Calculated properties

At the G0W0@r²SCAN + r²SCAN relaxation energies level, Ru on Si's site in HfSiO4 (I41/amd) (remark: less sure for a partly filled d or f shell; an unsure finite-size correction; the host's gap may be too narrow; not converged with the cell's size; not checked against measurements) shows a transition level above valence band (-3/-4) of 6.65 eV.